Computed values

HfZrTiSeS5 (space group Cm) by HSE06+D3(BJ) -> hole conductivity effective mass (directional harmonic mean) 0.500 m0
SnPtScLi (space group F-43m) by TPSS -> hole conductivity effective mass (directional harmonic mean) 0.341 m0
SrPb3O4 (space group Cmmm) by optB88-vdW (remark: doubtful: the gap is so narrow that the bands may be inverted) -> hole conductivity effective mass (directional harmonic mean) 0.107 m0
AuSrH3 (space group R3m) by SG4 (remark: doubtful: the gap is so narrow that the bands may be inverted) -> hole conductivity effective mass (directional harmonic mean) 0.776 m0